DFT results

With r2SCAN+rVV10, we obtain for trigonal ordered AlSe₀.₇₅S₀.₂₅ in P3m1, No. 156 a calculated band gap of 1.55 eV.

Calculations on trigonal Co₄PdPt in P3m1, No. 156 with LDA yield a density of states within about 0.2 eV of the Fermi level of 0.830 states/eV per atom, a spin polarisation near the Fermi level of -56.13 % and a largest spin moment on one atom of 1.838 μB.

Calculations on orthorhombic Ag₃F₈Te in C222, No. 21 with LDA (remark: doubtful: it relaxed to a cell whose proportions differ from the given one's by over 8%) yield a density of states within about 0.4 eV of the Fermi level of 0.414 states/eV per atom.

With PBEsol, we obtain for rhombohedral LuO₆SbZn₂ in R3, No. 146 a static dielectric constant of 19.1.

With rev-vdW-DF2, we obtain for monoclinic C₁₀H₂₄P₂O₄ in C2/m, No. 12 an electron effective mass of 2.16 m_e.

Calculations on monoclinic C₃H₉Br₂ISe in C2/c, No. 15 with PBEsol yield a volume of 15.8 Å³/atom.

With EAM (force field), we obtain for monoclinic CoFeNi₄ in P2₁/m, No. 11 a bulk modulus of 167 GPa.

Calculations on cubic GaNi₂S₄ in Fd3̄m, No. 227 with HSE06 yield a density of states within about 0.4 eV of the Fermi level of 0.591 states/eV per atom.

Calculations on cubic Fe₇Rh in Fm3̄m, No. 225 (constrained to the RhNi₇ lattice) with PBEsol yield a density of states within about 0.2 eV of the Fermi level of 1.643 states/eV per atom, a spin polarisation near the Fermi level of 14.86 % and a largest spin moment on one atom of 1.149 μB.

Calculations on Ti2Co3Ga in R-3m with WC yield a formation energy of -0.40 eV/atom.

With PBE0, we obtain for monoclinic Ge₄SSeSn₄Te₆ in Pm, No. 6 ((001)-plane biaxial strain: +2%, cell clamped out of plane) a calculated band gap of 1.40 eV.

With MACE-MPA-0 (machine-learned potential), we obtain for tetragonal Ba₂CMo₂O₅ in P4/mmm, No. 123 a lowest optical phonon at the zone centre (negative if imaginary) of 68.37 cm⁻¹.

Calculations on monoclinic BiCsKLaS₄ in P2/m, No. 10 with PBEsol yield a hole mass (harmonic mean over directions) of 0.853 m_e.

Calculations on monoclinic Cd₅SeSnTe₅ in Cm, No. 8 with PET-OMAD-S (machine-learned potential) yield a lowest optical phonon at the zone centre (negative if imaginary) of 31.29 cm⁻¹.

Calculations on trigonal Ni₃SnZn₂ in P3̄m1, No. 164 (+2.4% shear, axes [112̄0] and [0001]) with r2SCAN yield a mean distance to the nearest neighbour of 2.479 Å, a shortest distance from Sn to its first shell of neighbours of 2.555 Å and a longest distance from Sn to its first shell of neighbours of 2.581 Å.

With LDA, we obtain for rhombohedral Fe₆InSi in R3̄m, No. 166 (spin polarisation off) a volume of 11.1 Å³/atom.

Calculations on hexagonal CuPbSr in P6₃/mmc, No. 194 (constrained to the SrCuGe lattice) with r2SCAN yield a density of states within about 0.2 eV of the Fermi level of 0.536 states/eV per atom.

With RPA@r2SCAN, we obtain for rhombohedral AlCuO₂ in R3m, No. 160 (remark: doubtful: it includes the strain energy of another functional's geometry) a formation energy of -1.88 eV/atom.

With r2SCAN, we obtain for monoclinic O₇Si₂Ti₂ in C2/m, No. 12 (uniaxial [010] strain of +2.25%) (remark: doubtful: it relaxed to a cell whose proportions differ from the given one's by over 8%) a magnetic moment of 0.18 μB/atom.

With r2SCAN, we obtain for hexagonal GaMgPt in P6̄2m, No. 189 a density of states within about 0.2 eV of the Fermi level of 0.356 states/eV per atom and an energy relative to the I4mm structure of -100.3 meV/atom.

Calculations on Sr3MoO6 in P21/c (-2% biaxial strain in the (100) plane) with HSE06 yield a calculated smallest direct gap of 3.936 eV.

Calculations on KCdCl2Br in P4/mmm with PET-OMAD-S+D3(BJ) (machine-learned potential) yield a lowest optical phonon at the zone centre (negative if imaginary) of -48.54 cm⁻¹.

Calculations on monoclinic AuCuPd₄ in C2/m, No. 12 with BEEF-vdW yield a density of states within about 0.2 eV of the Fermi level of 1.411 states/eV per atom.

With MS-B86bl, we obtain for cubic Fe₃Mo in Pm3̄m, No. 221 a magnetic moment of 0.50 μB/atom.

Experimentally, BaF6Si (R-3m) has a formation enthalpy of -2894 kJ/mol (298 K). Calculations on rhombohedral BaF₆Si in R3̄, No. 148 with LDA yield a formation energy of -3.76 eV/atom.

Calculations on tetragonal Cd₂GaLiS₄ in I4̄, No. 82 (constrained to the LiCd₂GaSe₄ lattice) with MACE-MPA-0 (machine-learned potential) yield a shear modulus (Hill average) of 18.10 GPa, a Young's modulus (Hill average) of 42.51 GPa, an elastic constant C11 of 38.78 GPa, an elastic constant C12 of 14.04 GPa, an elastic constant C13 of 13.51 GPa and an elastic constant C33 of 36.30 GPa.

With MACE-MPA-0 (machine-learned potential), we obtain for Mg2YAsO6 in R3 (R3 order with 54% unlike pairs) an energy relative to the R3 order with 100% unlike pairs of -32.72 meV/atom.

Calculations on Cs2LiYI6 in Fm-3m (+2% uniaxial strain along [110], other dimensions held) with PBEsol (remark: doubtful) yield a hole mass (harmonic mean over directions) of 0.857 m_e.

Calculations on monoclinic ordered Ta₀.₂₅Nb₀.₇₅N in P2₁/m, No. 11 (6 GPa) with r2SCAN (remark: doubtful: the cell's symmetry or starting geometry may have kept it from a lower structure) yield a lattice constant a of 6.257 Å, a lattice constant b of 4.337 Å, a lattice constant c of 6.996 Å, a density of 10.12 g/cm³, a mean distance to the nearest neighbour of 2.135 Å and a shortest distance from N to its first shell of neighbours of 2.066 Å.

Calculations on tetragonal As₂Ba₃OZn in P4/mmm, No. 123 (1 GPa) with GLLB-SC yield an electron effective mass of 0.46 m_e.

Calculations on orthorhombic CoCu₃Ni in Imm2, No. 44 (5 GPa) with r2SCAN yield a density of states within about 0.2 eV of the Fermi level of 0.512 states/eV per atom, a spin polarisation near the Fermi level of -36.01 % and a largest spin moment on one atom of 1.980 μB.

Calculations on trigonal Ca₂O₃Pb in P3̄m1, No. 164 with PBEsol yield a calculated smallest direct gap of 2.182 eV.